Calculated properties

Al<sub>4</sub>P<sub>8</sub>YZn<sub>4</sub> (space group No. 164)
functional: r²SCAN, quasi-harmonic to first order
r2SCAN-calculated average linear thermal expansivity at T = 300 K: 6.7 ppm/K
r2SCAN average linear TEC in the range 300–1000 K: 7.7 ppm/K
Grüneisen γ (300 K, r²SCAN): 0.92
r2SCAN thermal pressure coefficient at 300 K: 1.66 MPa/K
α<sub>a</sub> (300 K, r2SCAN): 5.0 ppm/K
coefficient of thermal expansion α<sub>b</sub> in the b direction at 300 K calculated with r2SCAN: 5.0 ppm/K

KLiTe (space group No. 129)
functional: r²SCAN+rVV10, quasi-harmonic to first order
r2SCAN-calculated average linear thermal expansivity at T = 300 K: 27.6 ppm/K
Grüneisen γ (300 K, r²SCAN + dispersion correction): 1.36
r2SCAN thermal pressure coefficient at 300 K: 1.78 MPa/K

PrAgSn (space group P63mc)
functional: r²SCAN, quasi-harmonic to first order
r2SCAN-calculated average linear thermal expansivity at T = 300 K: 14.5 ppm/K
r2SCAN average linear TEC in the range 300–1000 K: 14.8 ppm/K
Grüneisen γ (300 K, r²SCAN): 1.90
r2SCAN thermal pressure coefficient at 300 K: 2.98 MPa/K

calcite-type AlBO<sub>3</sub>
functional: r²SCAN, quasi-harmonic to first order
r2SCAN-calculated average linear thermal expansivity at T = 300 K: 5.3 ppm/K
r2SCAN average linear TEC in the range 300–1000 K: 7.2 ppm/K
Grüneisen γ (300 K, r²SCAN): 1.17
r2SCAN thermal pressure coefficient at 300 K: 3.40 MPa/K

TmZn5 (space group P6/mmm)
functional: r²SCAN, quasi-harmonic to first order
r2SCAN-calculated average linear thermal expansivity at T = 300 K: 17.0 ppm/K
r2SCAN average linear TEC in the range 300–1000 K: 17.5 ppm/K
Grüneisen γ (300 K, r²SCAN): 1.92
r2SCAN thermal pressure coefficient at 300 K: 4.72 MPa/K

Zr2BN (space group Cmcm)
functional: r²SCAN, quasi-harmonic to first order
r2SCAN-calculated average linear thermal expansivity at T = 300 K: 5.7 ppm/K
r2SCAN average linear TEC in the range 300–1000 K: 6.8 ppm/K
Grüneisen γ (300 K, r²SCAN): 1.41

half-Heusler FeSbTa
functional: r²SCAN, quasi-harmonic to first order
r2SCAN-calculated average linear thermal expansivity at T = 300 K: 6.3 ppm/K
r2SCAN average linear TEC in the range 300–1000 K: 6.7 ppm/K
Grüneisen γ (300 K, r²SCAN): 1.62

ordered Sr<sub>0.5</sub>Ca<sub>0.5</sub>Tl<sub>3</sub> (space group No. 123)
functional: r²SCAN, quasi-harmonic to first order
r2SCAN-calculated average linear thermal expansivity at T = 300 K: 34.0 ppm/K
Grüneisen γ (300 K, r²SCAN): 2.44
r2SCAN thermal pressure coefficient at 300 K: 3.47 MPa/K

InNa<sub>3</sub>P<sub>2</sub> (space group No. 14)
functional: r²SCAN, quasi-harmonic to first order
r2SCAN-calculated average linear thermal expansivity at T = 300 K: 22.5 ppm/K
Grüneisen γ (300 K, r²SCAN): 1.41
r2SCAN thermal pressure coefficient at 300 K: 2.48 MPa/K

InS (space group Pnnm)
functional: r²SCAN, quasi-harmonic to first order
r2SCAN-calculated average linear thermal expansivity at T = 300 K: 7.0 ppm/K
r2SCAN average linear TEC in the range 300–1000 K: 7.2 ppm/K
Grüneisen γ (300 K, r²SCAN): 0.26
α<sub>a</sub> (300 K, r2SCAN): -2.9 ppm/K
coefficient of thermal expansion α<sub>b</sub> in the b direction at 300 K calculated with r2SCAN: 11.7 ppm/K
c-axis CTE at 300 K (r2SCAN): 12.1 ppm/K

Al<sub>2</sub>BeS<sub>4</sub> (space group No. 121)
functional: r²SCAN, quasi-harmonic to first order
r2SCAN-calculated average linear thermal expansivity at T = 300 K: 5.7 ppm/K
r2SCAN average linear TEC in the range 300–1000 K: 7.0 ppm/K
Grüneisen γ (300 K, r²SCAN): 0.61

SrAg4Cd2 (space group I4/mmm)
functional: r²SCAN, quasi-harmonic to first order
r2SCAN-calculated average linear thermal expansivity at T = 300 K: 23.0 ppm/K
Grüneisen γ (300 K, r²SCAN): 2.34
r2SCAN thermal pressure coefficient at 300 K: 4.48 MPa/K

Br<sub>2</sub>K<sub>4</sub>O (space group No. 12)
functional: r²SCAN, quasi-harmonic to first order
r2SCAN-calculated average linear thermal expansivity at T = 300 K: 49.2 ppm/K
Grüneisen γ (300 K, r²SCAN): 1.55
r2SCAN thermal pressure coefficient at 300 K: 2.10 MPa/K

Li3In (space group Fm-3m)
functional: r²SCAN, quasi-harmonic to first order
r2SCAN-calculated average linear thermal expansivity at T = 300 K: 34.1 ppm/K
Grüneisen γ (300 K, r²SCAN): 1.22
r2SCAN thermal pressure coefficient at 300 K: 2.46 MPa/K

anti-CdI2-type CTa<sub>2</sub>
functional: r²SCAN, quasi-harmonic to first order
r2SCAN-calculated average linear thermal expansivity at T = 300 K: 4.4 ppm/K
r2SCAN average linear TEC in the range 300–1000 K: 5.1 ppm/K
Grüneisen γ (300 K, r²SCAN): 1.48
expt.: linear thermal expansion coefficient 7.8 10⁻⁶/K

Ca2Ir3Al9 (space group Cmcm)
functional: r²SCAN, quasi-harmonic to first order
r2SCAN-calculated average linear thermal expansivity at T = 300 K: 9.3 ppm/K
r2SCAN average linear TEC in the range 300–1000 K: 10.0 ppm/K
Grüneisen γ (300 K, r²SCAN): 1.46
r2SCAN thermal pressure coefficient at 300 K: 3.23 MPa/K